Computed values

DFT (r2SCAN) run on La3SnSi [Cmmm], (110) slab finished: WF = 2.88 eV
DFT (r2SCAN) run on Co2MnSn [Fm-3m], (311) slab finished: WF = 4.24 eV
DFT (r2SCAN) run on fluorite-type AuGa2, (331) slab finished: WF = 4.44 eV
DFT (r2SCAN) run on W3Mo [Fm-3m], (110) slab finished: WF = 4.79 eV
DFT (r2SCAN) run on Mn2Pd3 [Cmmm], (100) surface finished: WF = 4.16 eV
DFT (r2SCAN) run on Mn3Pd7 [C2/m], (010) slab finished: WF = 4.57 eV
DFT (r2SCAN) run on antiperovskite Mn3RhN [Pm-3m], (111) slab finished: WF = 4.83 eV
DFT (r2SCAN) run on Mn2Fe3 [C2/c], (20-1) slab finished: WF = 4.48 eV
DFT (r2SCAN) run on LaNiGe3 [I4mm], (110) surface, no spin finished: WF = 3.94 eV
DFT (PBEsol) run on Ti2Cu3 [P4/nmm], (110) slab finished: WF = 4.51 eV
DFT (r2SCAN) run on CuAuSn [I4/mmm], (001) slab finished: WF = 4.61 eV
DFT (r2SCAN) run on TaW3 [Immm], (112) slab finished: WF = 4.77 eV